According to r2SCAN+U+rVV10, Cs3Mn2Cl7 (I4/mmm) has an E(VB) − E(VB−1) in the spin channel of the valence-band maximum of 0.00 eV.

According to r2SCAN+rVV10, BiAtCl4 (C2/c) has a mean atoms-in-molecules (AIM) charge on Bi of 1.74 e, a mean atoms-in-molecules (AIM) charge on At of 0.47 e and a mean atoms-in-molecules (AIM) charge on Cl of -0.55 e.

According to r2SCAN+U, LiAc3Co2O9 (P-3m1) has a ΔH<sub>f</sub> of -2.60 eV/atom.

According to r2SCAN, titanium niobium germanide (TiNb<sub>2</sub>Ge) (Cmcm) has an average Bader volume of Ti of 11.8 Å³, an average Bader volume of Nb of 17.1 Å³ and an average Bader volume of Ge of 23.1 Å³.

According to r2SCAN + spin-orbit coupling, C<sub>14</sub>H<sub>13</sub>ClN<sub>2</sub>PdS (P-1) has a spin splitting of the valence band of 0.00 meV, a VB spin-splitting coefficient α of 0.00 eV Å, a conduction-band spin splitting Δ<sub>c</sub> of 0.00 meV and a spin-splitting coefficient α<sub>CB</sub> of 0.00 eV Å.

According to r2SCAN, T′-La2CuO4 (I4/mmm) has an occupation n_2p per O atom of 4.8 and a DOS-weighted average of E − E<sub>VBM</sub> over occupied O 2p states of -1.95 eV.

According to r2SCAN, Cd5(BO3)3Cl (Cm) has a hydrostatic pressure coefficient of the energy gap of 49.6 meV/GPa, a theoretical derivative of the band gap with respect to ln V of -5.30 eV, a theoretical direct-gap volume deformation potential a<sub>V</sub> of -4.03 eV and a bulk modulus −V(∂P/∂V) of 107 GPa.

According to r2SCAN, Mg8In3 (C2/m) has an average Bader volume of Mg of 10.9 Å³ and an average Bader volume of In of 53.1 Å³.